Calculations on a (110)-oriented surface of ordered Hf0.5Ti0.5Se2 (Imma) (film thickness 5.2 Å) with vdW-DF-cx yield an ionisation energy of 5.55 eV. With PET-OMat-S (machine-learned potential), we obtain for SnPbTe2 (R-3m) a mean atomic volume of 34.2 Å3/atom. Calculations on Ni16AuPd3V4 (P-43m) with r2SCAN yield a ΔE_mix vs. F-43m VPdNi4 and F-43m VAuNi4 of -3.036 meV per atom. With rSCAN, we obtain for As_Si in LaMg2Si2 (I4/mmm) (6.25% As substitution) a density of electronic states g(E) within roughly 0.4 eV on either side of the Fermi level of 0.391 states/eV per atom. With DD-RSH-CAM, we obtain for a neutral Se vacancy (site 4 of 5) in Cd5ZnSe5Te (Pmm2) (24-atom cell) a theoretical largest gap near EF of 1.776 eV and a theoretical HOMO-LUMO energy gap ΔEHL of 1.776 eV. With HSEsol, we obtain for Y3Si2 (P4/mbm) a density of electronic states g(E) within roughly 0.4 eV on either side of the Fermi level of 0.615 states/eV per atom. Calculations on the (110) surface of TaFe (Pm-3m) (4.3 Å film) with LDA yield a net magnetic moment μ of 0.00 μB per atom. Calculations on Hg2Sn4Se2STe3 (Pm) with PBE0-1/3 yield an optical transition energy (median) of 3.665 eV.